DFT results

Crystal & System & Method & Minimum Ag–Ag separation [angstrom] & Shortest silver-molybdenum distance [angstrom] & q_Bader(Ag solute) [e] & Segregation-induced normal expansion of the grain boundary, relative to the undecorated boundary [angstrom] \\
\hline
Ag at the Σ13 (431)[-111] symmetric tilt grain boundary in bcc Mo & substituting for Mo, 3.95 solute atoms per nm² & r2SCAN & 2.73 & 2.80 & -0.33 & 0.03 \\